First-principles data

Q: What does rev-vdW-DF2 give for the band of the Ge-H stretch of GeH bonded to Si (one mode per cell) at the reacting site after the step GeH3* → GeH* + H2(g) (at two bonded surface atoms (Si-GeH3 and Si-H)) on otherwise H-saturated Si(110) surface (1.3 nm² cell) (remark: the product may have lower forms)?
A: The mean length of the bonds involved in the stretch is 1.597 Å.

Q: What does DFT-PBEsol give for the band of the symmetric Mo-Cl stretch of Cl bonded to Mo (one mode per cell) at the reacting site before the step O-MoCl4* + H2O + H2O → O-MoCl3(OH)* + HCl + H2O (earlier: MoCl5 binds at O-H and loses Cl as HCl) on α-cristobalite SiO$_2$(101) surface with 4.9 single silanol groups per nm² (1.6 nm² cell)?
A: The mean length of the bonds involved in the stretch is 2.241 Å.

Task: estimate the rev-vdW-DF2 result for the band of the antisymmetric Si-N stretch of NH bonded to two Si (one mode per cell) at the reacting site after the step N-H* + SiMe3Cl → N-SiMe2Cl* + CH4 on β-Si3N4(0001) with 6.0 NH2 and 6.0 NH per nm² (1.5 nm² cell) (remark: the product may have lower forms).
Answer: mean length of the bonds involved in the stretch 1.718 Å